1. Al₄CS₂O₂ (Cmc2₁, No. 36): DFT-LDA (remark: doubtful: the cell and its end members may not have kept one structure) ΔH_mix relative to Al₄CO₄ (Cmc21) and Al₄CS₄ (Cmc21) 111.8 meV per atom
2. Al4CSO3 (Cmc21): DFT-LDA ΔH_mix relative to Al₄CO₄ (Cmc21) and Al₄CS₄ (Cmc21) -33.94 meV per atom
3. Al₈C₂S₇O (Cm, No. 8): MACE-MPA-0+D3(BJ) (machine-learned potential) (remark: doubtful: the cell and its end members may not have kept one structure) ΔH_mix relative to Al₄CO₄ (Cmc21) and Al₄CS₄ (Cmc21) 72.15 meV per atom